First-principles data

1. 180° domain wall of (010) orientation in HfO2 in its polar orthorhombic Pca2_1 structure, with the tetragonal pattern reversed and the polar layers shifted by half a cell, strained across the polar axis by 0% along a and +3% along b: HSE06 on r2SCAN+rVV10 geometries (remark: not checked against measurements; the cell's two walls differ) DW energy 363.4 mJ/m², wall-migration barrier for the entire wall advancing one step, each O staying in its own cation tetrahedron 325.3 mJ/m²
2. 180° domain wall of (010) orientation in ZrO2 in its polar orthorhombic Pca2_1 structure, tetragonal distortion pattern preserved, polar layers offset by half a unit cell, strain perpendicular to the polar axis of +3% along a and 0% along b: r2SCAN+rVV10 (remark: not checked against measurements) DW energy 243.7 mJ/m², wall-migration barrier for the entire wall advancing one step, each O staying in its own cation tetrahedron 23.5 mJ/m², intrinsic coercive field for rigid wall motion at 0 K, with O atoms staying within their cation tetrahedra 1.4 MV/cm, ΔP across the wall (O staying in its cation tetrahedron) 93.2 μC/cm2, normal expansion at the domain wall, δ⊥ 11 pm